At the r2SCAN+U level, MnNi5O6 [No. 164] shows a net magnetic moment μ of 0.00 Bohr magnetons per atom.
According to DFT-PBEsol, Ba2CoNbO6 [Fm-3m] has a net magnetic moment μ of 0.00 Bohr magnetons per atom.
According to r2SCANh, YLiRb2P2 [No. 115] has a calculated bandgap of 2.64 eV.
At the r2SCAN+rVV10 level, PuPb2O4 [No. 129] shows a cell volume per atom of 16.9 Å^3/atom.
At the DFT-r2SCAN level, Ba2SiTe4 [No. 11] shows a mass per unit volume of 5.09 g/cc, a decomposition energy ΔE_d (compound minus competing phases) of 35 meV/atom and an atomisation energy per atom of 3.80 eV per atom. Experiment gives it a density of 5.2 g/cm³ (monoclinic, calculated from lattice parameters, X-ray).
According to DFT-PBE, LuYB2O6 [No. 148] has a net magnetic moment μ of 0.00 Bohr magnetons per atom.
At the a test of r2SCAN+U's magnetic order (no splitting calculated) level, NiDy2BaO5 [No. 62] shows an average altermagnetic spin splitting (HSE06) of 0.000 eV.
According to DFT-r2SCAN, Cr2GeO5 [No. 2] has a net magnetic moment μ of 0.00 Bohr magnetons per atom.
According to DFT-r2SCAN, PtYSi [No. 198] has an E_form of -1.23 eV per atom.
According to DFT-r2SCAN, GdCo2Be3 [P6/mmm] has a net magnetic moment μ of 0.00 Bohr magnetons per atom.
At the r2SCAN+U level, Fe2Co3F15 [No. 1] shows an E_form of -2.32 eV per atom.
At the r2SCAN+rVV10 level, Ni3Mn2P3 [No. 139] shows a net magnetic moment μ of 0.00 Bohr magnetons per atom.
According to DFT-PBE, SrB2OF6 [No. 15] has an E_form of -3.14 eV per atom.
At the DFT-r2SCAN level, Ni2ZnB [Cmcm] shows an E_form of -0.13 eV per atom.
According to DFT-r2SCAN, AuI [No. 138] has an optical dielectric constant calculated with r2SCAN of 6.58.
At the DFT-r2SCAN level, InLiO2 [No. 92] shows a calculated smallest direct band-gap energy E_g,dir of 2.25 eV.